{"compound": "VSn2S3Te2Se", "space_group": "Cm", "method": "PBEsol+DMFT", "calculated energy band gap [eV]": 0.00}
{"compound": "IrCo2TiSi5", "space_group": "No. 156", "system": "(0001) in-plane biaxial strain of +1%, no out-of-plane cell relaxation", "method": "HSE06", "calculated energy band gap [eV]": 0.00}